Calculated properties

hafnia [Pca21], Y atom occupying a Hf lattice site; DD-RSH-CAM; distance from the Y atom to its nearest neighbour, O (charge +1): 2.11 Å; displacement of the Y atom from the lattice site (charge +1): 0.25 Å; distance from the Y atom to its nearest neighbour, O (charge -1): 2.15 Å; displacement of the Y atom from the lattice site (charge -1): 0.05 Å
alpha-Ga2O3 [R-3c], Y on Ga's site; DFT-r2SCAN; distance from the Y atom to its nearest neighbour, O (charge +1): 2.11 Å; displacement of the Y atom from the lattice site (charge +1): 0.27 Å; distance from the Y atom to its nearest neighbour, O (charge 0): 2.12 Å; displacement of the Y atom from the lattice site (charge 0): 0.20 Å
zircon-type hafnium orthosilicate, Y atom occupying a Hf lattice site; DFT-r2SCAN; distance from the Y atom to its nearest neighbour, O (charge 0): 2.15 Å; displacement of the Y atom from the lattice site (charge 0): 0.09 Å; distance from the Y atom to its nearest neighbour, O (charge -1): 2.22 Å; displacement of the Y atom from the lattice site (charge -1): 0.00 Å
PbZrO3 [Pbam], Y on Zr's site; DFT-r2SCAN (remark: this charge state isn't settled); distance from the Y atom to its nearest neighbour, O (charge +1): 2.18 Å; displacement of the Y atom from the lattice site (charge +1): 0.05 Å
ferroelectric lithium tantalate [R3c], Y atom occupying a Ta lattice site; DFT-HSE06; distance from the Y atom to its nearest neighbour, O (charge -2): 2.14 Å; displacement of the Y atom from the lattice site (charge -2): 0.02 Å
tetragonal perovskite BTO, Y atom occupying a Ti lattice site; DFT-r2SCAN (remark: the perfect host is probably unstable at 0 K); distance from the Y atom to its nearest neighbour, O (charge 0): 2.16 Å; displacement of the Y atom from the lattice site (charge 0): 0.08 Å; distance from the Y atom to its nearest neighbour, O (charge -1): 2.16 Å; displacement of the Y atom from the lattice site (charge -1): 0.08 Å
indium gallium zinc oxide [R3m], Y atom occupying an In lattice site; DD-RSH-CAM; distance from the Y atom to its nearest neighbour, O (charge +2): 2.15 Å; displacement of the Y atom from the lattice site (charge +2): 0.38 Å; distance from the Y atom to its nearest neighbour, O (charge +1): 2.24 Å; displacement of the Y atom from the lattice site (charge +1): 0.12 Å; distance from the Y atom to its nearest neighbour, O (charge 0): 2.24 Å; displacement of the Y atom from the lattice site (charge 0): 0.13 Å
alpha-beryllia, Y atom occupying a Be lattice site; DFT-r2SCAN; distance from the Y atom to its nearest neighbour, O (charge -2): 2.09 Å; displacement of the Y atom from the lattice site (charge -2): 0.41 Å; distance from the Y atom to its nearest neighbour, O (charge -3): 2.11 Å; displacement of the Y atom from the lattice site (charge -3): 0.40 Å
alpha-stannous oxide, Y atom occupying a Sn lattice site; r²SCAN+rVV10; distance from the Y atom to its nearest neighbour, O (charge +1): 2.22 Å; displacement of the Y atom from the lattice site (charge +1): 0.03 Å
ordered Hf0.5Zr0.5O2 [P21], Y atom occupying a Zr lattice site, chemically ordered alloy; DD-RSH-CAM; distance from the Y atom to its nearest neighbour, O (charge +1): 2.14 Å; displacement of the Y atom from the lattice site (charge +1): 0.14 Å; distance from the Y atom to its nearest neighbour, O (charge -1): 2.16 Å; displacement of the Y atom from the lattice site (charge -1): 0.05 Å
Si2ON2 [Cmc21], Y on Si's site; DD-RSH-CAM; distance from the Y atom to its nearest neighbour, O (charge +3): 2.05 Å; displacement of the Y atom from the lattice site (charge +3): 2.47 Å; distance from the Y atom to its nearest neighbour, O (charge 0): 2.01 Å; displacement of the Y atom from the lattice site (charge 0): 0.82 Å; distance from the Y atom to its nearest neighbour, O (charge -1): 2.01 Å; displacement of the Y atom from the lattice site (charge -1): 0.38 Å
α-TeO2 [P41212], Y on Te's site; DFT-r2SCAN (remark: this charge state isn't settled); distance from the Y atom to its nearest neighbour, O (charge +2): 2.23 Å; displacement of the Y atom from the lattice site (charge +2): 0.90 Å; distance from the Y atom to its nearest neighbour, O (charge -1): 2.18 Å; displacement of the Y atom from the lattice site (charge -1): 0.35 Å